First-principles data

formula	symmetry	system	method	substitution energy [eV]
Cs₃SO₄F	P4̄3m	selenium substituting for fluorine (Se(F)), substitution level 1/4	r²SCAN+D4	6.1